Crystal & Space group & Theory & Result \\
\hline
rhombohedral AuGaO$_2$ & R$\bar{3}$m & r2SCAN & effective mass of conduction electrons within the a–b plane 0.52 m0; electron effective mass along c 0.28 m0 \\
MnP3O9 & Cc & r2SCAN+U & electron effective mass at 3° from the a axis 8.8 m0; m$_e$* along b 29 m0; m$_e$* (3° from c*) 42 m0 \\
matlockite-type calcium fluoride bromide & - & r2SCAN+rVV10 & effective mass of conduction electrons within the a–b plane 0.57 m0; electron effective mass along c 2.1 m0 \\
monoclinic Rb$_2$Li$_3$I$_5$ & C2/m & r2SCAN+rVV10 & electron effective mass at 2° from the a axis 0.31 m0; m$_e$* along b 0.33 m0; m$_e$* (2° from c*) 0.34 m0 \\
brannerite-type PuTi$_2$O$_6$ & - & r2SCAN & m$_e$* (3° from [001]) 3.4 m0; m$_e$* along b 15 m0; CB effective mass m$_e$* at 3° from the a* direction 17 m0 \\
triclinic C$_{36}$H$_{34}$N$_2$NiO$_6$ & P$\bar{1}$ & r2SCAN+rVV10 & effective mass of electrons at an angle of 23° to [110] 1.3 m0; effective mass of electrons at an angle of 13° to [1$\bar{1}$0] 3.2 m0 \\
orthorhombic Ag$_2$SnTe$_2$Se & Cmc2$_1$ & r2SCAN+rVV10 & electron effective mass along c 0.051 m0; m$_e$* along b 0.076 m0; m$_e$*[100] 0.11 m0 \\
trigonal AlSiAsSe & P3m1 & r2SCAN+rVV10 & effective mass of conduction electrons within the a–b plane 0.58 m0; electron effective mass along c 0.36 m0 \\
tetragonal Sr$_2$LaCu$_3$O$_6$ & P4/mmm & r2SCAN & effective mass of conduction electrons within the a–b plane 0.65 m0; electron effective mass along c 10 m0 \\
tetragonal PbCdIn$_2$Cl$_6$ & P4mm & r2SCAN+rVV10 & effective mass of conduction electrons within the a–b plane 0.58 m0; electron effective mass along c 0.42 m0 \\
Ba2Sr6MnTi7O22 & Cmm2 & r2SCAN+U & electron effective mass along c 0.51 m0; m$_e$*[100] 1.1 m0; m$_e$* along b 1.1 m0 \\
C11H11N3O2 & Cc & r2SCAN+rVV10 & m$_e$* along b 4.0 m0; electron effective mass along c 5.0 m0 \\
rhombohedral K$_2$PbBeBr$_6$ & R3 & r2SCAN+rVV10 & effective mass of conduction electrons within the a–b plane 0.96 m0; electron effective mass along c 0.98 m0 \\
trigonal TlNdMgCl$_6$ & P$\bar{3}$1c & r2SCAN+rVV10 & effective mass of conduction electrons within the a–b plane 1.7 m0; electron effective mass along c 3.5 m0 \\
monoclinic Ba$_6$Bi$_2$SbP & P2$_1$/c & r2SCAN+rVV10 & electron effective mass at 19° from the a axis 0.22 m0; m$_e$* along b 0.23 m0; m$_e$* (19° from c*) 0.26 m0 \\
monoclinic Ba$_5$SnTe$_6$ & C2/m & r2SCAN+rVV10 & electron effective mass at 17° from the a axis 0.40 m0; m$_e$* perpendicular to that axis 0.42 m0 \\
La2Mo2O9 & P1 & r2SCAN & conduction-band effective mass along the [10$\bar{1}$] axis 16 m0; electron effective mass at 21° from the normal to the ac plane 24 m0; effective mass of electrons at an angle of 14° to [1$\bar{1}$1] 49 m0 \\
monoclinic Cs$_2$H$_2$F & C2/m & r2SCAN+rVV10 & m$_e$* along b 0.50 m0; m$_e$* (10° from c*) 0.57 m0; electron effective mass at 10° from the a axis 0.80 m0 \\
ZrMo2O8 & C2/m & r2SCAN+rVV10 & electron effective mass at 2° from the a axis 0.66 m0; m$_e$* along b 1.0 m0; m$_e$* (2° from c*) 3.5 m0 \\
Cs3La2AcSe6 & C2/m & r2SCAN+rVV10 & m$_e$* (5° from c*) 0.61 m0; m$_e$* perpendicular to that axis 0.54 m0 \\
trigonal YAlTeO$_6$ & P$\bar{3}$1c & r2SCAN & effective mass of conduction electrons within the a–b plane 0.56 m0; electron effective mass along c 0.80 m0 \\
orthorhombic Na$_2$Mg$_2$FeH$_8$ & Pbam & r2SCAN & electron effective mass along c 0.63 m0; m$_e$*[100] 0.92 m0; m$_e$* along b 8.0 m0 \\
Rb2B2S5 & Pnma & r2SCAN+rVV10 & electron effective mass along c 0.86 m0; m$_e$*[100] 2.8 m0; m$_e$* along b 36 m0 \\
monoclinic BaMnSe$_2$ & P2$_1$/c & r2SCAN+rVV10 & m$_e$* along b 3.4 m0; effective mass of electrons at an angle of 13° to [10$\bar{1}$] 5.7 m0; effective mass of electrons at an angle of 14° to [101] 11 m0 \\